Simulation summary

| compound | space group | system | functional | remark | result |
|---|---|---|---|---|---|
| alpha-quartz SiO2 | P3221 | interstitial B, charge +2, spin 1/2, about C1 symmetry, nucleus: O with 1 B at 1.54 Å and 2 Si at 1.71 to 1.76 Å, 1.54 Å from the atom with the most spin | PBEsol on HSE06 geometries | this charge is never the stable one | isotropic hyperfine parameter a for ¹⁷O -32.9 MHz; anisotropic part b of the ¹⁷O hyperfine interaction (A∥ = a_iso + 2b) -5.68 MHz; ¹⁷O quadrupole coupling constant 6.13 MHz; atomic spin population (Voronoi partitioning) 0.040 electrons |
| rock salt magnesium monoxide | - | magnesium vacancy, charge +2, spin 2, about D4h symmetry, nucleus: O with 6 Mg at 2.08 to 2.14 Å, 2.94 Å from the atom with the most spin, mean of 8 alike | HSE06 | HSE06, which gave the structure, may spread the hole too far | isotropic hyperfine parameter a for ¹⁷O -0.52 MHz; anisotropic part b of the ¹⁷O hyperfine interaction (A∥ = a_iso + 2b) -1.35 MHz; ¹⁷O quadrupole coupling constant -0.73 MHz; η 0.53; atomic spin population (Voronoi partitioning) 0.029 electrons; net p-electron spin within the atom's projector augmented-wave sphere 0.027 electrons |
| HfO2 | Pca21 | vacancy of O next to a vacancy of O, charge +1, spin 1/2, on the O site with 3 Hf at a mean 2.10 Å and the O site with 4 Hf at a mean 2.18 Å, about C1 symmetry, nucleus: O with 4 Hf at 2.12 to 2.29 Å, 2.12 Å from the atom with the most spin | r²SCAN on HSE06 geometries | the electron may be partly the host's own; in a test radical the isotropic part was over 25% off the all-electron value | isotropic hyperfine parameter a for ¹⁷O -11.0 MHz; anisotropic part b of the ¹⁷O hyperfine interaction (A∥ = a_iso + 2b) -1.88 MHz |
| sapphire (aluminum(III) oxide) | - | copper at an interstitial site, charge +2, spin 1/2, about Ci symmetry, nucleus: O with 4 Al at 1.84 to 2.00 Å, 4.61 Å from the atom with the most spin, mean of 4 alike | HSE06 | - | isotropic hyperfine parameter a for ¹⁷O -0.96 MHz; anisotropic part b of the ¹⁷O hyperfine interaction (A∥ = a_iso + 2b) -0.50 MHz; ¹⁷O quadrupole coupling constant 2.43 MHz; η 0.53; atomic spin population (Voronoi partitioning) 0.002 electrons; net p-electron spin within the atom's projector augmented-wave sphere 0.002 electrons |
| InGaZnO4 | P2/m | vacancy of Ga, Ga and Zn ordered in rows, charge -2, spin 1/2, about Cs symmetry, nucleus: O with 3 In at 2.09 to 2.10 Å, 3.22 Å from the atom with the most spin | r²SCAN on HSE06 geometries | this charge is never the stable one; a lower, rearranged state exists; the state is in doubt; in a test radical the isotropic part was over 25% off the all-electron value | isotropic hyperfine parameter a for ¹⁷O -8.84 MHz; anisotropic part b of the ¹⁷O hyperfine interaction (A∥ = a_iso + 2b) -7.32 MHz |
| β-gallium sesquioxide | - | nitrogen at an interstitial site, charge +1, spin 1, about Cs symmetry, nucleus: O with 1 N at 1.22 Å and 1 Ga at 2.01 Å, 1.22 Å from the atom with the most spin | DD-PBE0 on HSE06 geometries | - | isotropic hyperfine parameter a for ¹⁷O -32.4 MHz; anisotropic part b of the ¹⁷O hyperfine interaction (A∥ = a_iso + 2b) 30.0 MHz; ¹⁷O quadrupole coupling constant -6.24 MHz; atomic spin population (Voronoi partitioning) 0.636 electrons |
| baddeleyite (zirconium(IV) oxide) | - | lanthanum incorporated on the zirconium sublattice, charge +2, spin 3/2, about C1 symmetry, nucleus: O with 1 O at 2.10 Å and 4 Zr at 2.22 to 2.45 Å, 7.07 Å from the atom with the most spin | DD-PBE0 on HSE06 geometries | a lower, rearranged state exists | isotropic hyperfine parameter a for ¹⁷O -22.8 MHz; anisotropic part b of the ¹⁷O hyperfine interaction (A∥ = a_iso + 2b) -24.3 MHz; ¹⁷O quadrupole coupling constant -7.22 MHz; atomic spin population (Voronoi partitioning) 0.452 electrons |
| rutile GeO2 | P42/mnm | vacancy of Ge, charge 0, spin 1, about Cs symmetry, nucleus: O with 2 Ge at 1.73 to 1.77 Å, 2.49 Å from the atom with the most spin | HSE06 | a lower, rearranged state exists; the state is in doubt; the ground state is unsure | isotropic hyperfine parameter a for ¹⁷O 1.80 MHz; anisotropic part b of the ¹⁷O hyperfine interaction (A∥ = a_iso + 2b) -1.93 MHz; ¹⁷O quadrupole coupling constant -8.51 MHz; η 0.58; atomic spin population (Voronoi partitioning) 0.021 electrons; net p-electron spin within the atom's projector augmented-wave sphere 0.019 electrons |
| bixbyite diindium trioxide | Ia-3 | fluorine at an interstitial site, charge 0, spin 1/2, about C1 symmetry, nucleus: O with 4 In at 2.14 to 2.23 Å, 2.67 Å from the atom with the most spin | DD-PBE0 on HSE06 geometries | - | isotropic hyperfine parameter a for ¹⁷O -10.9 MHz; anisotropic part b of the ¹⁷O hyperfine interaction (A∥ = a_iso + 2b) -11.1 MHz; ¹⁷O quadrupole coupling constant 0.98 MHz; atomic spin population (Voronoi partitioning) 0.061 electrons |
| c-elemental silicon | - | oxygen at an interstitial site complexed with carbon at an interstitial site, charge +1, spin 1/2, about Cs symmetry, nucleus: O with 3 Si at 1.77 to 1.84 Å, part of the defect, 2.53 Å from the atom with the most spin | PBEsol on HSE06 geometries | sensitive to the k-mesh | isotropic hyperfine parameter a for ¹⁷O 1.18 MHz; anisotropic part b of the ¹⁷O hyperfine interaction (A∥ = a_iso + 2b) 0.12 MHz; ¹⁷O quadrupole coupling constant 5.66 MHz; atomic spin population (Voronoi partitioning) 0.001 electrons |
| cubic yttrium sesquioxide | Ia-3 | yttrium vacancy, charge +2, spin 3/2, on the Y site with 6 O at a mean 2.28 Å, about C2 symmetry, nucleus: O with 1 O at 1.32 Å and 2 Y at 2.57 to 2.62 Å, 3.67 Å from the atom with the most spin, mean of 2 alike | r²SCAN on HSE06 geometries | the state is in doubt; the ground state is unsure; in a test radical the isotropic part was over 25% off the all-electron value | isotropic hyperfine parameter a for ¹⁷O -22.8 MHz; anisotropic part b of the ¹⁷O hyperfine interaction (A∥ = a_iso + 2b) -27.4 MHz |
| ordered Hf0.5Zr0.5O2 | Pc | oxygen self-interstitial complexed with the oxygen self-interstitial, polar orthorhombic phase, Hf and Zr in alternate (001) planes, charge +1, spin 1/2, about C1 symmetry, nucleus: O with 1 O at 1.43 Å, 2 Hf at 2.08 to 2.15 Å and 1 Zr at 2.74 Å, part of the defect, 3.2 Å from the atom with the most spin | PBEsol on HSE06 geometries | this charge is never the stable one | isotropic hyperfine parameter a for ¹⁷O -3.98 MHz; anisotropic part b of the ¹⁷O hyperfine interaction (A∥ = a_iso + 2b) -12.8 MHz; ¹⁷O quadrupole coupling constant -16.0 MHz; atomic spin population (Voronoi partitioning) 0.074 electrons |